| crystal | system | method | remark | result |
|---|---|---|---|---|
| TiN(111), with a full layer of O in the places of the next N, and H on one O in three, carrying the product of O-H* + RuCpEt(CO)2 → O-RuEt(CO)2* + CpH | H2 adsorbed, surface cell area 0.93 nm² | optB88-vdW//r2SCAN+rVV10 | not checked against measurements; the precursor's own reaction is doubtful | molecular adsorption energy (negative if bound) -0.14 eV |
| amorphous Ta₂O₅ with an OH density of 4.7 nm⁻² and an adsorbed O-Ru(dmpd)* left by O-H* + Ru(dmpd)2 with loss of Hdmpd | reaction Ru(dmpd)* + H2 → RuH* + Hdmpd, 1.27 nm² supercell, gas pressure 10 Pa | transition-state theory on HSE06-D3(BJ)//r2SCAN+rVV10 | not checked against measurements; one patch of a glass that a learned potential made; the precursor's own reaction is doubtful; the reference surface relaxed to a lower form; the slab has a lower form | Arrhenius activation energy of desorption of the gaseous product (250 °C) 3.17 eV; log10 of the rate constant of desorption of the gaseous product in s⁻¹ (250 °C) -10.3 |